Calculated properties

r2SCAN+rVV10 predicts that La8Sn3Sb3 (space group C2, no. 5) has a hydrostatic bulk modulus of 52.6 GPa.

r2SCAN+U gives LaCu3Ni4O12 (space group Im-3, no. 204) a highest NQR line (O) of 2.64 MHz.

r²SCAN gives Mg2ZrRh3 (space group P4/mmm, no. 123) a formation energy of -0.72 eV/atom.

r²SCAN gives Hf2CrAl3 (space group R-3m, no. 166) a mean Bader charge (Hf) of 0.98 e, a mean Bader charge (Cr) of -0.78 e and a mean Bader charge (Al) of -0.39 e.

r²SCAN predicts that RbCN5O3 (space group P21/c) has an energy above hull of 644 meV/atom, a cohesive energy of 4.27 eV/atom and a density of 2.57 g/cm³.

r²SCAN gives Ti4MnPd (space group P4/mmm, no. 123) an interband ε2 (3 eV) of 14 and an interband ε2 (5 eV) of 10.

r2SCAN+U gives YBi3Cr4O12 (space group Pm, no. 6) a magnetic moment of 0.00 μB/atom.

r2SCAN shifted to the HSE06 gap gives Sr2AlO3F (space group P4/nmm, no. 129) an onset of direct absorption at 1 per μm of 5.99 eV, a calculated onset above band gap of 0.92 eV, an onset of direct absorption at 10 per μm of 6.95 eV, a direct absorption at 589 nm of 0.00 per μm and an efficiency of an ideal solar cell 0.5 μm thick by direct absorption of 0.0 %.

r²SCAN predicts that SrCu3Ga (space group Imma) has a unscreened plasma energy of free electrons of 3.53 eV, a least unscreened plasma energy over polarisations of 3.23 eV, a lowest plasmon of 11.53 eV, a plasmonic quality −ε1/ε2 at 633 nm of 1.1, a sunlight absorbed by an opaque piece of 31 % and a daylight through a 10 nm film of 38 %.

r²SCAN predicts that LaCu3Al5 (space group Cmcm, no. 63) has an interband ε2 (0.5 eV) of 61, an interband ε2 (0.75 eV) of 58, an interband ε2 (1 eV) of 42, an interband ε2 (1.25 eV) of 39, an interband ε2 (1.5 eV) of 39 and an interband ε2 (2 eV) of 27.

r²SCAN gives MnNi4Pt (space group Cmmm, no. 65) an interband ε2 (0.5 eV) of 55, an interband ε2 (0.75 eV) of 43, an interband ε2 (1 eV) of 37, an interband ε2 (1.25 eV) of 38, an interband ε2 (1.5 eV) of 31 and an interband ε2 (2 eV) of 25.

r2SCAN+rVV10 predicts that Ba6In2OF (space group Fm-3m, no. 225) has an electrons per atom (filled shells, O 2p) of 5.3, a band centre from the Fermi level (filled shells, O 2p) of -4.26 eV, an electrons per atom (filled shells, F 2p) of 5.7 and a band centre from the Fermi level (filled shells, F 2p) of -7.68 eV.

r²SCAN predicts that Rb4Mg3H10 (space group I4/mmm, no. 139) has an electron mass (in the ab plane) of 0.47 m_e.

r2SCAN shifted to the HSE06 gap gives KAg2GaF6 (space group P21/c, no. 14) an onset of direct absorption at 1 per μm of 4.82 eV, a calculated onset above band gap of 0.82 eV, an onset of direct absorption at 10 per μm of 7.17 eV, a direct absorption at 589 nm of 0.00 per μm and an efficiency of an ideal solar cell 0.5 μm thick by direct absorption of 0.0 %.

r²SCAN gives Ta2Rh5Pt (space group Pbam, no. 55) a mean Bader charge (Ta) of 1.64 e, a mean Bader charge (Rh) of -0.48 e and a mean Bader charge (Pt) of -0.86 e.

r2SCAN+U gives SrAcCoO4 (space group Ama2, no. 40) a field gradient Vzz (Sr) of -2.45 ×10²¹ V/m², a field gradient's asymmetry (Sr) of 0.52, a quadrupole coupling size (Sr) of 18.1 MHz, a highest NQR line (Sr) of 2.95 MHz, a field gradient Vzz (Co) of 10.8 ×10²¹ V/m² and a field gradient's asymmetry (Co) of 0.45.